indium orthoarsenate in I-4; MACE-MPA-0 (machine-learned potential); GH 12.08 GPa; Hill-averaged Young's modulus 30.84 GPa; elastic stiffness c11 42.72 GPa; elastic stiffness c12 3.39 GPa; elastic stiffness c13 20.79 GPa; elastic stiffness c33 34.02 GPa